Computed values

We ran r²SCAN on the Hf_Al-Be_Al complex in wurtzite aluminium nitride (charge 0) (remark: such values missed their lab check) and found that its N 1s XPS binding energy shift from the pristine host (initial-state approximation, one atom 1.2 Å away from the defect center) is -0.14 eV, its N 1s XPS binding energy shift from the pristine host (initial-state approximation, one atom 1.9 Å away from the defect center) is 0.11 eV, its initial-state N 1s core-level shift (CLS) in binding energy vs. pristine bulk, mean over 2 atoms 2.7 Å from the defect centre is 0.23 eV, its initial-state N 1s core-level shift (CLS) in binding energy vs. pristine bulk, mean over 2 atoms 2.9 Å from the defect centre is -0.47 eV and its N 1s XPS binding energy shift from the pristine host (initial-state approximation, one atom 3.4 Å away from the defect center) is 0.46 eV.
When the Sc_Ga-O_N complex in wurtzite gallium mononitride (P6₃mc) (charge +1) is calculated with r²SCAN (remark: such values missed their lab check), the initial-state N 1s core-level binding energy shift relative to the pristine crystal, averaged over 2 atoms at 2.6 Å from the defect center (lower value of 2 inequivalent site types at that distance) is -0.02 eV, the initial-state chemical shift of the nitrogen 1s binding energy, referenced to the perfect lattice, for the atom with the higher value of 2 distinct kinds lying 2.6 Å from the centre of the defect is 0.04 eV, the N 1s XPS binding energy shift from the pristine host (initial-state approximation, one atom 3.0 Å away from the defect center) is 0.65 eV, the initial-state N 1s core-level shift (CLS) in binding energy vs. pristine bulk, mean over 4 atoms 3.3 Å from the defect centre is 0.53 eV, the initial-state N 1s core-level shift (CLS) in binding energy vs. pristine bulk, mean over 2 atoms 3.7 Å from the defect centre is 0.49 eV and the initial-state N 1s core-level shift (CLS) in binding energy vs. pristine bulk, mean over 2 atoms 4.0 Å from the defect centre is 0.46 eV.